Computed values

| crystal | symmetry | theory | result |
|---|---|---|---|
| Y6Ge3AsS2 | C2/m, #12 | r²SCAN | ħω_p (intraband, unscreened) 2.60 eV; unscreened plasma energy (minimum over polarisation directions) 1.95 eV; first (lowest) plasmon energy 15.96 eV; fraction of incident sunlight absorbed by an opaque specimen 59 %; visible transmittance T_vis at a film thickness of 10 nm 47 %; width of the photon-energy range with hyperbolic dispersion 0.00 eV |
| Hf6InN | R-3 | r²SCAN | perceptual lightness L* 76; color coordinate a* 1; b* value 4; C* value in CIELAB color space 4 |